DFT results

crystal  space group  case  functional  result  expt.
alpha-VSO5  P4/n  spins alternating (100) planes  PBE+U  largest atomic spin magnetic moment 1.057 μB  -
pyrochlore In2Mn2O7  -  FM state  PBE+U  largest atomic spin magnetic moment 2.782 μB  -
BaCrO2  P4/mmm, no. 123  under biaxial strain of -3% in the (001) plane, other dimensions fixed  PBE+U  largest atomic spin magnetic moment 3.342 μB  -
O3-sodium chromium oxide  R-3m, no. 166  -  DFT (PBEsol)  largest atomic spin magnetic moment 2.705 μB  -
CaMn2F10  C2, no. 5  -  r2SCAN meta-GGA  largest atomic spin magnetic moment 2.750 μB  -
Ni2BiAsO6  Cmcm, no. 63  -  PBE+U  largest atomic spin magnetic moment 1.790 μB  -
Eu2Co12Si7  P-6, no. 174  -  PBE+U  largest atomic spin magnetic moment 6.640 μB  -
HfVS4  C2/m, no. 12  ferromagnetic (010) planes stacked antiferromagnetically  HSEsol  largest atomic spin magnetic moment 1.317 μB  -
Li2NbOsO6  R-3, no. 148  -  rSCAN  largest atomic spin magnetic moment 1.958 μB  -
perovskite rubidium trifluoromanganate  -  (001) in-plane biaxial strain of -4.5%  DFT (PBEsol)  largest atomic spin magnetic moment 4.343 μB; average of the two in-plane principal stresses (tension taken as positive) -7.687 GPa  -
Sb2FeGaO6  R3  -1% biaxial strain in the (0001) plane  DFT (PBEsol)  largest atomic spin magnetic moment 3.914 μB; strain-induced change in total energy 2.451 meV atom⁻¹; average of the two in-plane principal stresses (tension taken as positive) -2.882 GPa  -
α-cobaltous sulfate  -  -  r2SCAN meta-GGA  largest atomic spin magnetic moment 2.574 μB  ordered moment 3.3 μB (α, for Co, 4.2 K)
Na4MnSiF12  R-3m  -  optB86b-vdW  largest atomic spin magnetic moment 2.696 μB  -
hexagonal Gd2O3  P-3m1  -3% uniaxial strain along [11-20]  DFT (PBE)  largest atomic spin magnetic moment 6.880 μB  -
manganous iodide  C2/m, no. 12  +1.6% [010] uniaxial strain  DFT-LDA  largest atomic spin magnetic moment 4.355 μB; m_h* (harmonic average over directions) 0.643 m0; strain-induced change in total energy 1.221 meV atom⁻¹; uniaxial stress (tension positive) 0.783 GPa  unstrained MnI2 (trigonal, P-3m1): ordered moment 4.6 μB (for Mn, 1.3 K)
CrI3  -  sheet  DFT (PBEsol)  largest atomic spin magnetic moment 2.921 μB  -